First-principles data

NiAl(110) (clean surface), surface Ni atom (bonded to 6 Al and 4 Ni, and to Al of the adsorbate; 0.2 Å below the adsorbate-free surface's top heavy atom; one of 2 alike) beside intact adsorbed AlEt3, adsorbed at a surface density of 1.08 × 10¹⁴ per cm²
functional: r2SCAN+rVV10
smallest bonded Ni–Al distance: 2.37 Å
longest Ni–Al bond: 2.54 Å
min. Ni-Ni bond distance: 2.71 Å
longest Ni–Ni bond length: 2.94 Å
nickel–aluminum bond distance to the adsorbate: 2.69 Å